DFT results

Compound & Symmetry & System & Method & Remark & Result & measured \\
\hline
AlGaZn$_{3}$ & No. 186 & - & DFT (PBEsol) & - & enthalpy of formation 0.03 eV/atom & - \\
D019 GeMn$_{3}$ & - & -1.5% uniaxial deformation along [0001] & OFR2 & - & net magnetization 2.36 μB/atom & unstrained GeMn3 (D0_22, I4/mmm): saturation moment per atom = 0.23 μB (298 K, composition Mn3.4Ge) \\
Co2WSi3 & P-4m2 & - & PET-OMat-S (machine-learned potential) & without LO-TO splitting & highest optical phonon frequency at Γ 386 1/cm & - \\
GeIrTi & No. 187 & -1.5% uniaxial deformation along [0001] & rVV10 & - & DOS near E$_{F}$ (about ±0.2 eV) 0.638 states/eV per atom; average v$_{F}$ 4.439 10⁵ m/s & - \\